First-principles data

Within DFT-LDA, CN3SiTi5 (space group No. 44) is found to have a density of states within about 0.4 eV of the Fermi level of 0.430 states/eV per atom.

Within HSE, the neutral point defect Ca_i in Ca2Ga4NiRh3 (space group No. 115) (supercell of 30 atoms) is found to have a density of states within about 0.4 eV of the Fermi level of 0.313 states/eV per atom.

Within HSE, P4Rh7Sc3 (space group No. 12) is found to have a density of states within about 0.4 eV of the Fermi level of 0.376 states/eV per atom.

Within DFT-LDA, the neutral point defect In_Pd (next to 3 Hf, 3 In, 4 Pd and 1 Zr) in HfIn2Pd4Zr (space group No. 187) (supercell of 32 atoms) is found to have a density of states within about 0.4 eV of the Fermi level of 0.569 states/eV per atom.

The point defect Ga_Sb in Pd2SbZr (space group No. 194) (1 out of 8) was studied in HSE12s, where its density of states within about 0.4 eV of the Fermi level equals 0.435 states/eV per atom.

Within vdW-DF-cx, LaIrAl (space group Pnma) is found to have a density of states within about 0.4 eV of the Fermi level of 0.608 states/eV per atom.

Within HSE, the neutral point defect Fe_Ni (next to 4 B, 1 Fe and 10 Ni) in B2FeNi3 (space group No. 5) (supercell of 36 atoms) is found to have a density of states within about 0.4 eV of the Fermi level of 0.274 states/eV per atom, a spin polarisation near the Fermi level of -26.66 %, a net spin moment of the cell of 22.08 μB and a largest spin moment on one atom of 2.946 μB.

The neutral point defect Mg_Sr (site 1 of 2) in Ga8Mg3Sr3 (space group No. 12) (supercell of 28 atoms) was studied in HSE, where its density of states within about 0.4 eV of the Fermi level equals 0.267 states/eV per atom.

Within WC, the neutral point defect Pd_i in Al2LaPd4Y (space group No. 187) (supercell of 32 atoms) is found to have a density of states within about 0.4 eV of the Fermi level of 0.547 states/eV per atom.

Within r²SCAN, GaHf2In4 (space group No. 127) is found to have a density of states within about 0.4 eV of the Fermi level of 0.453 states/eV per atom.

Fe2Mn2Ni3 (space group No. 107) was studied in r²SCAN, where its density of states within about 0.4 eV of the Fermi level equals 0.953 states/eV per atom, its spin polarisation near the Fermi level equals -3.97 % and its largest spin moment on one atom equals 2.856 μB.

AuGa2SrZn (space group No. 119) was studied in r2SCAN+SOC, where its density of states within about 0.4 eV of the Fermi level equals 0.402 states/eV per atom.

The point defect Pb_Ti in 1T-Se2Ti (1 out of 9) was studied in r2SCAN+rVV10, where its density of states within about 0.4 eV of the Fermi level equals 0.299 states/eV per atom.

Within GGA-PBEsol, GeHfSi2TiV (space group No. 59) is found to have a density of states within about 0.4 eV of the Fermi level of 0.697 states/eV per atom and a highest zone-centre vibration of the computed cell of 383.8 cm⁻¹.

The point defect Zr_Al (6-fold site) in delta-Al3Pd2 (with 5.56% zirconium) was studied in MVS, where its density of states within about 0.4 eV of the Fermi level equals 0.276 states/eV per atom.

The neutral point defect V_In in InTi5 (space group No. 189) (supercell of 36 atoms) was studied in r2SCAN+SOC, where its density of states within about 0.4 eV of the Fermi level equals 1.107 states/eV per atom.

The neutral point defect Hf_Al in AlCoHf (space group No. 157) (supercell of 27 atoms) was studied in r²SCAN, where its density of states within about 0.4 eV of the Fermi level equals 0.625 states/eV per atom.

Mo3Se8Ti (space group No. 187) was studied in MGGAC, where its density of states within about 0.4 eV of the Fermi level equals 0.144 states/eV per atom.

The neutral point defect C_Si (4-fold site) in C4GeSi4Sn (space group No. 8) (supercell of 30 atoms) was studied in r²SCAN (remark: doubtful: the cells may differ in a second way, such as a distortion that only some of them made, so their differences needn't come from the stated change), where its density of states within about 0.4 eV of the Fermi level equals 0.089 states/eV per atom.

The point defect Ga_Zn (next to 6 Ag and 2 Au) in Ag5AuZn6 (space group No. 65) (1 out of 18) was studied in r2SCAN+SOC, where its density of states within about 0.4 eV of the Fermi level equals 0.231 states/eV per atom.

Within optB88-vdW, Bi substituting for Nb in 1T-NbTe2 (space group P-3m1) (11.1% Bi) (remark: doubtful: the cells may differ in a second way, such as a distortion that only some of them made, so their differences needn't come from the stated change) is found to have a density of states within about 0.4 eV of the Fermi level of 0.568 states/eV per atom.

Within r2SCAN+rVV10, the point defect Co_Pt in FeNi9Pt2 (space group No. 123) (1 out of 8) is found to have a density of states within about 0.4 eV of the Fermi level of 0.887 states/eV per atom, a spin polarisation near the Fermi level of -65.48 %, a net spin moment of the cell of 44.46 μB and a largest spin moment on one atom of 3.200 μB.

Within HSE, the point defect P_S in In5SSe2Te2 (space group No. 160) (1 out of 4) is found to have a density of states within about 0.4 eV of the Fermi level of 0.283 states/eV per atom.

Within OFR2, the neutral point defect V_Si in Pd5Si2Y2 (space group No. 123) (supercell of 36 atoms) is found to have a density of states within about 0.4 eV of the Fermi level of 0.377 states/eV per atom.

Cu9MgSn2 (space group No. 166) was studied in DFT-LDA, where its density of states within about 0.4 eV of the Fermi level equals 0.346 states/eV per atom.

The point defect Co_Rh (10-fold site) in Ga6Rh4Y (space group No. 187) (1 out of 12) was studied in r2SCAN+rVV10, where its density of states within about 0.4 eV of the Fermi level equals 0.379 states/eV per atom.

Within GGA-PBEsol, Y2Ag2MgGa2 (space group C2/m) is found to have a density of states within about 0.4 eV of the Fermi level of 0.574 states/eV per atom, a shear modulus (Hill average) of 32.32 GPa, a Young's modulus (Hill average) of 84.79 GPa, a highest zone-centre vibration of the computed cell of 291.6 cm⁻¹, an energy of mixing from Y2Ag2Ga3 and Y2Ag2Mg3 in the C2/m structure of -22.31 meV/atom and a Poisson's ratio (Hill average) of 0.312.

Cu3PtZn4 (space group No. 51) was studied in HISS, where its density of states within about 0.4 eV of the Fermi level equals 0.224 states/eV per atom.

The neutral point defect V_Cu (16-fold site) in Cu5La (space group No. 216) (supercell of 24 atoms) was studied in DFT-LDA, where its density of states within about 0.4 eV of the Fermi level equals 0.460 states/eV per atom.

Within r²SCAN, the point defect Cr_Pt in FeSi-type AlPt (1 out of 32) is found to have a density of states within about 0.4 eV of the Fermi level of 0.167 states/eV per atom, a spin polarisation near the Fermi level of 1.35 %, a net spin moment of the cell of 4.703 μB and a largest spin moment on one atom of 3.663 μB.

Ge13Sn3 (space group No. 8) was studied in revTPSS, where its density of states within about 0.4 eV of the Fermi level equals 0.125 states/eV per atom.

Within WC, the point defect Al_Ni (14-fold site) in GeNi2 (space group No. 194) (with 8.33% aluminum) is found to have a density of states within about 0.4 eV of the Fermi level of 0.489 states/eV per atom.